Mg$_{3}$RhAu intermetallic in Cmcm, orthorhombic was studied in DFT (r2SCAN) (remark: elastically unstable), where its elastic tensor component C$_{11}$ equals 170 GPa, its elastic tensor component C$_{12}$ equals 62.9 GPa, its elastic tensor component C$_{13}$ equals 33.6 GPa, its elastic tensor component C$_{22}$ equals 89.1 GPa, its elastic tensor component C$_{23}$ equals 63.5 GPa and its elastic tensor component C$_{33}$ equals 171 GPa. LiNbF6 in R-3 was studied in DFT (r2SCAN), where its elastic tensor component C$_{15}$ equals 0.1 GPa. Within r²SCAN+U, Mn$_{3}$Sn(PO$_{4}$)$_{6}$ in P1, triclinic is found to have an elastic tensor component C$_{24}$ of -9.3 GPa, an elastic tensor component C$_{25}$ of 3.1 GPa, an elastic tensor component C$_{26}$ of 0.5 GPa, an elastic tensor component C$_{34}$ of -2.5 GPa, an elastic tensor component C$_{35}$ of 2.7 GPa and an elastic tensor component C$_{36}$ of 0.0 GPa. Within DFT (r2SCAN), AgBF$_{4}$ in Pnma, orthorhombic is found to have an elastic tensor component C$_{44}$ of 6.6 GPa, an elastic tensor component C$_{55}$ of 15.9 GPa and an elastic tensor component C$_{66}$ of 13.7 GPa.